First-principles data

Li3CoC4 (space group #71) / HSEsol / computed E_g: 0.00 eV
SrSn3Ti4O12 (space group Amm2), at 12 GPa / evGW0@PBEsol / computed E_g: 2.94 eV
BaYCu2Si2 (space group #164), with the lattice vectors of BaYCu2Ge2 / HSE03 / computed E_g: 0.00 eV
NaMoIn2F6 (space group Fm-3m) / HSE06 / computed E_g: 2.65 eV
NaAu3ZrSe2S2 (space group Cmm2) / HSE06 / computed E_g: 1.00 eV
C6H8N2O2 (space group #14), (001) plane strained biaxially by +1.2% / HSE06+D3(BJ) / computed E_g: 3.25 eV
Ca2MnRh3 (space group #166) / N12 / computed E_g: 0.00 eV
Zr3TiC2Sn2 (space group #156) / r2SCAN / computed E_g: 0.00 eV
Ba3Mg2Cu2As4 (space group #164) / SCAN / computed E_g: 0.31 eV
Cu2CdGeSe2Te2 (space group #1), P1 ordering, 67% unlike pairs / HSE06 / computed E_g: 0.73 eV
TaW3SSe7 (space group #156) / r2SCAN+rVV10 / computed E_g: 0.00 eV
stannite-type Cu2ZnGeSe4 / HISS+SOC / computed E_g: 1.32 eV [experiment: Cu2ZnGeSe4 (phase not stated): band gap = 1.6 eV (direct)]